Simulation summary

1. Nb₃As in Pm3̄n, no. 223: r²SCAN+rVV10 total magnetic moment per atom 0.00 μ_B/atom
2. AlFe₃LiSi₃N₈ in P4̄, no. 81: DFT (r2SCAN) (remark: the magnetic order is undecided) total magnetic moment per atom 0.25 μ_B/atom
3. Be7C2N2 in P-4m2: hybrid DFT (HSE06) total magnetic moment per atom 0.00 μ_B/atom
4. Mg₃SiN in Pm3̄m, no. 221: DFT (PBEsol) total magnetic moment per atom 0.00 μ_B/atom
5. Ga₂Sc₄O₉ in Cmc2₁, no. 36: hybrid DFT (HSE06) total magnetic moment per atom 0.00 μ_B/atom
6. Sc3B4O in R-3m: DFT (r2SCAN) total magnetic moment per atom 0.00 μ_B/atom
7. AlBe₂PSe₂ in P6₃mc, no. 186: hybrid DFT (HSE06) total magnetic moment per atom 0.00 μ_B/atom
8. VSnMgO₃F₃ in Pca2₁, no. 29: DFT (r2SCAN) (remark: the magnetic order is undecided) total magnetic moment per atom 0.22 μ_B/atom
9. ScSiTe₃ in R3̄, no. 148: HSE06+D3 total magnetic moment per atom 0.00 μ_B/atom
10. Mg₇B₁₀O₂ in R3̄m, no. 166: DFT (r2SCAN) total magnetic moment per atom 0.00 μ_B/atom
11. Ru2O3F in Amm2: SCAN total magnetic moment per atom 0.06 μ_B/atom
12. In₂C₃Te₃ in P3m1, no. 156: r²SCAN+rVV10 total magnetic moment per atom 0.00 μ_B/atom